[r2SCAN-D4//ωB97X-D3(BJ)] gas-phase reaction Si(CH3)3(OCH3) + Si(NH2)4 → Si(CH3)3(NH2) + Si(NH2)3(OCH3), second reactant: a molecular model of an amino group; surface modeled: silicon nitride (remark: not checked against measurements; part of the path wasn't followed, so the barrier may be higher): ΔH‡(298 K) relative to separated reactants on the singlet surface = 79.8 kJ/mol
[PW6B95-D3(BJ)//ωB97X-D3(BJ)] gas-phase reaction HfCp2Cl2 + cyclo[OSiH2OSiH2] → Hf(OSiH2OSiH2Cl)Cp2Cl, second reactant: a molecular model of a siloxane ring of two Si; surface modeled: silica (remark: not checked against measurements): ΔH‡(298 K) relative to separated reactants on the singlet surface = -28.6 kJ/mol
[r2SCAN-D4//ωB97X-D3(BJ)] gas-phase ligand exchange Ir(MeCp)(cod) + Al(CH3)3 → Ir(CH3)(cod) + Al(MeCp)(CH3)2, cod: 1,5-cyclooctadiene (remark: not checked against measurements; the saddle lies below the separated products; part of the path wasn't followed, so the barrier may be higher): ΔH‡(298 K) relative to separated reactants on the singlet surface = 16.8 kJ/mol
[r2SCAN-D4//PBE0-D3(BJ)] gas-phase reaction GeMe3Et → GeHMe3 + C2H4 (remark: not checked against measurements): one-step enthalpic barrier at 298 K = 374.5 kJ/mol